## (0001)-oriented GaN with NH2 (θ = 0.75) and NH3 (θ = 0.25) on separate top Ga atoms, after Br-for-NH2 substitution at an areal density of 2.9 × 10¹⁴ cm⁻², reaction NH2(surface) + 1/2 Br2(g) → Br(surface) + 1/2 N2(g) + H2(g), 1.05 nm² supercell
rev-vdW-DF2//r2SCAN+rVV10 results
remark: not checked against measurements; a rebuilt layer, which a real surface needn't reach; the polar slab has an unscreened field
mean energy change of the reaction on going from zero to this coverage: -0.68 eV

## α-cristobalite SiO2(101) with 4.9 single silanols per nm², reaction O-GaEt2* + NH2 → O-GaEt(CH2CH2)* + NH3 (hydrogen abstraction by a radical; following O-H* + GaEt3 → O-GaEt2* + C2H6; the grafted Ga is bonded to one O and one OH of the surface), 1.63 nm² cell
RPBE//r2SCAN+rVV10 results
remark: not checked against measurements; depends by tenths of an eV on whether the radical is hydrogen-bonded; depends on whether the radical takes a hydrogen bond
activation energy E_a measured from the adsorbed state: 0.02 eV
E(TS) − E(separated reactants): -0.21 eV
transition-state energy relative to the adsorbed products: 0.74 eV
overall energy barrier including desorption (largest rise from any state to a subsequent one): 0.33 eV

## a-In–Ga–Zn–O with cation ratio In:Ga:Zn = 3:2:1, O atom (bonded to 2 In, 1 Ga and 1 Zn at 1.93 to 2.17 Å), defect-free, melt-quenched sample 3
DFT-r2SCAN results
remark: such values missed their lab check; a learned potential made the glass
¹⁷O quadrupole coupling constant (C_Q): 2.64 MHz
EFG asymmetry parameter η: 0.15

## bare MgO(100) surface, surface Mg atom (bonded to 5 O, and to N of the adsorbate; 0.1 Å above the adsorbate-free surface's top heavy atom; one of 2 alike) beside intact adsorbed SiH2(NHtBu)2, areal coverage of 0.71 per square nanometer
r2SCAN ΔSCF on r2SCAN+rVV10 geometries results
remark: its lab check passed, but had no case like this
magnesium 2p3/2 core-electron binding energy shift (ΔCEBE) from the same level in the substrate: 0.59 eV
initial-state contribution to the Mg 2p3/2 core-level shift relative to the substrate peak: 0.50 eV
final-state (screening) contribution to the Mg 2p3/2 binding energy shift from the substrate line: 0.09 eV

## ScAl (#221), freestanding 0.49 nm thick membrane with (111) surface orientation, made, 5 atomic layers thick, Al-terminated top and bottom, current in the [1-21] direction at 300 K
DFT-r2SCAN results
remark: not checked against measurements; partly reconstructed from the ideal cut; magnetic here, unlike the bulk, perhaps spuriously; functionals differ widely on its moments
ballistic conductance per unit width G/W: 2.69 G₀/nm
ballistic conductance normalised to cross-sectional area: 0.428 ×10¹⁵ S/m²
ballistic conductance per area normalized to the bulk value: 1.12
σ/σ_bulk (same constant τ): 0.704
relative contribution of the majority spin channel to the total ballistic conductance: 45 %

## m-hafnium oxide, Si-on-Hf substitution next to a Sn-on-Hf substitution (Si_Hf–Sn_Hf), charge -1, spin 1/2, about C1 symmetry, nucleus: Si with 4 O at 1.65 to 1.72 Å, part of the defect, 3.92 Å from the atom with the most spin
DD-PBE0 on HSE06 geometries results
remark: this charge is never the stable one
spin-up minus spin-down electron count in the atom's Voronoi cell: 0.008 electrons

## homogeneous gas-phase protolytic reaction between SiHClI2 and HCl producing SiCl2I2 and H2
transition-state theory with Eckart tunneling on PBE0-D3(BJ)//ωB97X-D3(BJ) results
remark: the same calculation in ωB97M-V missed its lab check on rates
base-10 logarithm of the limiting high-pressure rate constant k_∞ in cm³ molecule⁻¹ s⁻¹ at 100 °C: -35.4
base-10 logarithm of the limiting high-pressure rate constant k_∞ in cm³ molecule⁻¹ s⁻¹ at 200 °C: -30.8
base-10 logarithm of the limiting high-pressure rate constant k_∞ in cm³ molecule⁻¹ s⁻¹ at 300 °C: -27.7
base-10 logarithm of the limiting high-pressure rate constant k_∞ in cm³ molecule⁻¹ s⁻¹ at 400 °C: -25.6

## an extra W atom in amorphous Zr2Al2O7, charge +6, Fermi level at mid-gap, mean over cells' lowest sites
r2SCAN+rVV10 on r2SCAN geometries results
remark: not checked against measurements; a learned potential made the glass
formation energy in the W-rich limit (bulk W reference): 1.96 eV
solution energy relative to a free W atom: -6.40 eV

## β-silicon nitride, Os-on-Si substitution (Os_Si), charge +2, spin 1, about Cs symmetry, nucleus: N with 2 Si at 1.80 Å and 1 Os at 1.89 Å, 1.89 Å from the atom with the most spin
r2SCAN on HSE06 geometries results
remark: the ground state is unsure; in a test radical the isotropic part was over 25% off the all-electron value
isotropic ¹⁴N hfcc: 6.51 MHz
¹⁴N dipolar HFCC A_dip (A∥ = A_iso + 2A_dip): 5.41 MHz

## amorphous Ga-Zn-O with Ga:Zn = 5:1, Ga atom (neighbours O at 1.79, 1.83, 1.89 and 1.89 Å; nearest metal Ga at 3.00 Å; 4.53 Å from the defect) at an O vacancy with one H 2.2 Å away (charge 0; as H on metal; the missing O was bonded to 2 Ga and 1 Zn; the metals nearest to the vacant site are Ga at 1.8 Å, Ga at 2.0 Å, Zn at 2.4 Å, Ga at 3.1 Å and Ga at 3.1 Å)
DFT-r2SCAN results
remark: not checked against measurements; a learned potential made the glass; this method's Ga and In couplings were 30 to 70% too small in two measured radicals; the isotropic part lacks core polarization; this form is never the stable one in HSE06
Ga-69 isotropic HFCC: 57.8 MHz
⁶⁹Ga principal HFCC (smallest in magnitude): 54.0 MHz
principal ⁶⁹Ga HFCC (middle in magnitude): 54.8 MHz
⁶⁹Ga hyperfine coupling A_zz (largest-magnitude principal value): 64.7 MHz

## decomposition of surface-bound Al(CH3)2Cl to surface-bound Al(CH3)2 and Cl on Al-terminated RuAl(100) bearing an Cl precoverage of 5.6 per nm², supercell area of 1.07 nm²
harmonic transition-state theory on rev-vdW-DF2 results
remark: this method missed its lab check on clean surfaces' barriers; the search may have missed a lower arrangement of the layer; any barrier to entering the layer is left out; only an estimate, as no saddle converged; may be too fast, as any rise to the separated fragments isn't counted
base-10 logarithm of the reaction probability per incident gas molecule at 300 °C, if not blocked by the layer: -1.8

## zinc telluride (#216), Na substituting for Zn at an undissociated screw dislocation, 1/2⟨110⟩ Burgers vector, ⟨110⟩ line direction, most stable core configuration found, defect spacing 17.3 Å along the line
DFT-r2SCAN results
remark: not checked against measurements
Fermi level above the bulk VBM at which the defect at the core changes between charge states +1 and -1: 0.28 eV

## reaction 1/2 [RhCl(CO)2]2(g) + 1/10 Si2H6(g) → Rh(s) + 1/5 SiCl2(g) + 2 CO(g) + 3/5 HCl(g)
optB88-vdW//rev-vdW-DF2 results
remark: this method missed its lab check, putting depositions too far uphill
ΔG_rxn (200 °C, each gas at 1 bar): 0.03 eV
ΔG_rxn (300 °C, each gas at 1 bar): -0.28 eV
ΔG_rxn (400 °C, each gas at 1 bar): -0.57 eV

## surface-hydroxylated α-Al2O3(1-102) with both non-bridging (4.1 nm⁻²) and bridging (4.1 nm⁻²) OH, band of the O-H stretch of OH bonded to Al and Hf (the lower in wavenumber of 2 such; one mode per cell) at the reacting site after the step O-H* + HfCl4 → O-HfCl3* + HCl, 1.2 nm² surface cell
rev-vdW-DF2 results
remark: not checked against measurements; the product may have lower forms
out-of-plane IR intensity per cell: 0.8 km/mol

## amorphous In-Ga-O with In:Ga = 1:2, O atom (neighbours Ga at 1.92 Å (which has 5 O), In at 2.13 Å (6 O), In at 2.14 Å (6 O), In at 2.38 Å (6 O)), defect-free, melt-quenched sample 3
HSE06 ΔSCF on r2SCAN geometries results
remark: not checked against measurements; a learned potential made the glass
XPS chemical shift ΔE_b of the O 1s level relative to its mean in the defect-free film: -0.47 eV

## amorphous In-Zn oxide (In:Zn = 2:1), O atom (bonded to 3 In; 3.55 Å from the defect) at interstitial H (charge -1; as H on metal; nearest metals In at 1.8 Å, In at 1.8 Å, In at 3.2 Å, In at 3.5 Å and In at 3.6 Å)
HSE06 on r2SCAN geometries results
remark: such values missed their lab check; a learned potential made the glass; usually not the lowest form at this charge; includes a lasting rearrangement of the glass
¹⁷O quadrupole coupling constant (C_Q): 6.23 MHz